DFT results

Task: estimate the DFT-r2SCAN result for an O atom (bonded to 3 Ga; 3.12 Å from the defect) at an O vacancy (charge +2; the missing O was bonded to 3 Ga; nearest metals Ga at 2.2 Å, Ga at 2.3 Å, Ga at 2.4 Å, Ga at 2.9 Å and Ga at 3.3 Å) in amorphous GaZnO_x (Ga/Zn = 5/1) (remark: not checked against measurements; a learned potential made the glass; without the cell's charged background, about 0.2 eV higher per unit of positive charge; with the core hole its sign may differ).
Answer: initial-state O 1s binding-energy shift (relative to its element's mean in the defect-free film) 0.50 eV and initial-state O 1s binding-energy shift (relative to the same atom without the defect) 0.40 eV

Q: What does RPBE//rev-vdW-DF2 give for W(CH3)6 adsorbed on Si-terminated tetragonal WSi2(112) precovered with 18.5 W per nm² (1.24 nm² cell) (remark: the same calculation in rev-vdW-DF2 missed its lab check on clean surfaces; an adsorbed state may be short-lived; it may split as it lands; the layer is metastable; it binds differently on the clean surface)?
A: The change in adsorption energy from the clean surface (positive if weaker) is -2.53 eV.

Task: estimate the r2SCAN+rVV10 result for a Si atom (in C6H15O3Si; bonded to 3 O, and to F of the surface) of reacted Si(OEt)4 (split into C6H15FO3Si (with F from the slab, with no bond to the surface) and C2H5O (on Si)) on F–Si(100)(2×1) with one Si–F bond per dimer atom (0.85 nm⁻² coverage) (remark: other products may be lower).
Answer: bond length Si-O 1.61 Å, bond length Si-F (to the surface) 1.61 Å and height above the adsorbate-free surface's top heavy atom 1.8 Å

Task: estimate the r2SCAN ΔSCF on r2SCAN+rVV10 geometries result for a C atom (bonded to 3 H and C; one of 2 alike) of intact adsorbed acetylacetone (enol) on uncovered (110) face of tantalum (0.81 nm⁻² coverage) (remark: its lab check passed, but had no case like this).
Answer: core-level C 1s binding energy (from the Fermi level, calibrated to one measured line) 284.97 eV

Q: What does PBEsol on HSE06 geometries give for the Mo(i) defect in α-alumina (R-3c, no. 167) (charge +2, spin 1, about S6 symmetry, nucleus: Al with 6 O at 1.81 to 2.03 Å, 2.88 Å from the atom with the most spin, mean of 6 alike)?
A: The quadrupole coupling eQVzz/h of ²⁷Al is -2.38 MHz and the net spin on the atom (in its Voronoi cell) is 0.006 electrons.

Task: estimate the PBEsol ΔSCF on r2SCAN+rVV10 geometries result for a C atom (bonded to O and 2 C; one of 2 alike) of intact adsorbed Ru(acac)3 on bare Mo(110) (coverage 0.65 per nm²) (remark: not checked against measurements; partly dissociated, with a bond stretched by over 18%; at best metastable, as a reacted form is lower; a charge-transfer final state, so the main line may lie higher).
Answer: core-level C 1s binding-energy shift (relative to C bonded to 4 H in gaseous CH4, after adding the adsorbate-free surface's work function) -0.11 eV

Task: estimate the DD-r2SCAN result for the Sc(Ga)–P(N) complex in wurtzite gallium nitride (total magnetic moment 1 μB for q = +1 and 0 μB for q = 0) (remark: the pair isn't bound at some charges).
Answer: mass-weighted displacement ΔQ between the charge states (+1/0) 1.61 amu^½ Å and largest displacement of an atom between the charge states (+1/0) 0.10 Å

Task: estimate the RPBE on r2SCAN geometries result for the Ta(Ti) defect in titanium monosilicide (Pnma, no. 62) (remark: not checked against measurements).
Answer: solution energy (against bulk Ta and bulk Ti) 0.49 eV

Task: estimate the DFT-r2SCAN result for an O atom (bonded to 1 Ga and 2 Zn; 2.83 Å from the defect) at an O vacancy (charge +2; the missing O was bonded to 2 Ga and 1 Zn; nearest metals Zn at 1.9 Å, Ga at 1.9 Å, Ga at 3.0 Å, Zn at 3.3 Å and Ga at 3.5 Å) in amorphous Ga-Zn oxide (Ga:Zn = 2:1) (remark: such values missed their lab check; a learned potential made the glass).
Answer: quadrupole coupling C_Q of ¹⁷O 5.52 MHz and field-gradient asymmetry η 0.06

Task: estimate the PBEsol on HSE06 geometries result for the Ti(Zr)–Si(Zr) complex in monoclinic zirconia (charge -1, spin 1/2, about C1 symmetry, nucleus: Ti with 7 O at 2.01 to 2.37 Å and 1 Si at 2.84 Å, part of the defect and with the most spin) (remark: not checked against measurements).
Answer: quadrupole coupling eQVzz/h of ⁴⁷Ti -38.9 MHz

Task: estimate the HISS result for the W(Hf) defect in polar orthorhombic hafnium oxide (Pca21, no. 29) (total magnetic moment 1 μB for q = -5 and 0 μB for q = -6) (remark: one charge is never the lowest (negative U); the same atoms are lower as another defect; an unsure charge correction; such barriers missed their lab check, and real ones can be far lower).
Answer: classical capture barrier from the configuration-coordinate curves (electron capture at charge -5) 0.28 eV and Marcus capture barrier (electron capture at charge -5) 0.16 eV

Q: What does r2SCAN ΔSCF on r2SCAN+rVV10 geometries give for a surface Cu atom (bonded to 8 Cu, and to O of the adsorbate; level with the adsorbate-free surface's top heavy atom; one of 6 alike) beside reacted H2O2 (split into 2 × OH (on Cu)) on uncovered (100) face of copper (0.99 nm⁻² coverage) (remark: other products may be lower)?
A: The core-level Cu 2p3/2 binding energy (from the Fermi level, calibrated to one measured line) is 932.37 eV, the core-level Cu 2p3/2 binding-energy shift (relative to the substrate's own line) is -0.43 eV, the initial-state part of the Cu 2p3/2 shift (relative to the substrate's own line) is -0.69 eV and the final-state (screening) part of the Cu 2p3/2 shift (relative to the substrate's own line) is 0.26 eV.

Task: estimate the LAK on r2SCAN geometries result for a Ga atom (bonded to 4 O; 3.04 Å from the defect) at an O vacancy holding one H (charge +1; as H on metal; the missing O was bonded to 1 Ga and 3 Zn; nearest metals Zn at 1.6 Å, Ga at 2.3 Å, Zn at 2.5 Å, Ga at 3.0 Å and Zn at 3.2 Å) in amorphous InGaZnO_x (In/Ga/Zn molar ratio 1/3/6) (remark: such values missed their lab check; a learned potential made the glass).
Answer: quadrupole coupling C_Q of ⁷¹Ga -15.2 MHz

Task: estimate the DFT-r2SCAN result for the V(O)–Li(Ga) complex in β-gallium oxide (C2/m, no. 12) (4 O around the Ga site (mean 1.84 Å) and 3 Ga around the O site (mean 1.91 Å), M = 1 μ_B for charge +1, 0 μ_B for charge 0) (remark: such energies were too low in their lab check).
Answer: vertical emission energy if radiative (electron capture at charge +1) 1.64 eV

Task: estimate the optB88-vdW on rev-vdW-DF2 geometries result for an ordered monolayer of the sulfonic acid C18H38O3S (R-SO3H → RSO3* + ½ H2, R = octadecyl) on bare Al(111) (4.15 molecules per nm², 2 per cell) (remark: not checked against measurements; noisy by about 0.05 eV).
Answer: work function of the uncoated surface 4.21 eV

Q: What does DFT-HSE06 give for the N(O)–N(O) complex in cubic yttrium oxide (Ia-3, no. 206) (charge +3, spin 1/2, about C1 symmetry, nucleus: O with 4 Y at 2.27 to 2.33 Å, 2.96 Å from the atom with the most spin)?
A: The principal ¹⁷O hyperfine value (smallest in size) is -0.72 MHz, the principal ¹⁷O hyperfine value (middle in size) is -0.75 MHz, the principal ¹⁷O hyperfine value (largest in size) is -4.64 MHz and the core-polarization part of the isotropic ¹⁷O hyperfine coupling is 0.88 MHz.